Computed values

Calculations on Na3Sc2NpS6 (C2/m) with DFT (r2SCAN) yield an unsigned on-site spin magnetic moment (Np, w/ SOC) of 3.40 μ_B.
With DFT (r2SCAN), we obtain for ordered Cs0.5K0.5H2 (P1) an electron density-of-states effective mass of 0.84 m_0, a NC (300 K) of 1.9e+19 cm^-3, an energy offset of the second conduction band from the first of 0.90 eV, a hole eff. mass of 2.0 m_0, a density of states effective mass of holes of 3.3 m_0 and a Nv at 300 K of 1.5e+20 cm^-3.
Calculations on AgCu2SiS4 (I-42m) with DFT (r2SCAN) yield a total magnetic moment per atom of 0.09 μB/atom.
With DFT (r2SCAN), we obtain for ordered NbSI0.5Cl0.5 (Imm2) a ΔE(VB1–VB2) of 0.48 eV.
With DFT (r2SCAN), we obtain for YbNi5 (P6/mmm) a real permittivity ε′ at 633 nm of -8.7 and a dielectric loss factor ε″ at 633 nm wavelength of 21.
Calculations on Ca2CuF8 (C2/m) with hybrid DFT (HSE06) yield a calculated Eg^dir of 1.54 eV.
Calculations on La2PtGa3 (Pmm2) with DFT (r2SCAN) yield a D(EF) with spin-orbit interaction of 0.78 per eV per atom.
With r2SCAN+rVV10 shifted to the HSE06 gap, we obtain for C14H12F2N2O3 (P-1) a refractive index at 589 nm in a direction 51° from the b axis of 1.63, a refractive index at 589 nm in a direction 51° from the a axis of 1.77 and a n(589 nm) at 41° from c of 1.93.